Computed values

orthorhombic Ga2Al3PAs4(1 0 0) (Imm2, no. 44), d_slab = 8.0 Å / DFT (LDA) / electron affinity 4.22 eV
tetragonal ordered Sr0.8Ca0.2O(1 1 0) (I4/m, no. 87), d_slab = 22.6 Å / hybrid DFT (HSE06) (remark: doubtful: two programs disagree under PBEsol) / electron affinity 0.85 eV
La3NOS2 (C2/m), (100) surface, 7.8 Å film / r²SCAN+D3(BJ) / electron affinity 2.07 eV
YMoN3 (C2/c), (001) surface, 5.8 Å film / hybrid DFT (HSE06) / electron affinity 3.40 eV
rhombohedral MgCdSTe(11-20) (R3m, no. 160), d_slab = 6.5 Å / AM05 / electron affinity 3.29 eV
ScAgSnS3 (Cmcm), (010) surface, 13.7 Å film / DFT (PBEsol) / electron affinity 4.27 eV
fergusonite CeNbO4(0 1 0), d_slab = 5.6 Å / hybrid DFT (HSE06) (remark: doubtful) / electron affinity 2.21 eV
rhombohedral CuIrS2(11-20) (R-3m, no. 166), d_slab = 14.3 Å / r²SCAN+SOC / electron affinity 4.88 eV
monoclinic HfPt4S4Se6 (Cm, no. 8), sheet, thickness 1 layer / r²SCAN+D3(BJ)-ATM+SOC / electron affinity 4.72 eV
trirutile ZnTa2O6(0 0 1), d_slab = 13.7 Å / OFR2 / electron affinity 4.51 eV
trigonal ordered Hg0.25Zn0.75Se(11-20) (P3m1, no. 156), d_slab = 8.1 Å / optB88-vdW / electron affinity 4.22 eV
monoclinic CaBiBS4 (C2/m, no. 12), sheet, thickness 1 layer / rVV10 / electron affinity 4.13 eV
monoclinic AgHg2InS4(0 1 0) (Cm, no. 8), d_slab = 10.3 Å / DFT (r2SCAN) / electron affinity 4.66 eV
tetragonal KCdAs(1 0 0) (P4/nmm, no. 129), d_slab = 11.3 Å / hybrid DFT (HSE06) / electron affinity 2.88 eV
monoclinic GaAlBAs3(0 1 0) (Cm, no. 8), d_slab = 9.4 Å / DFT (r2SCAN) / electron affinity 4.30 eV
CaAlSiN3 (P21), (100) surface, 4.9 Å film / DFT (r2SCAN) / electron affinity 1.08 eV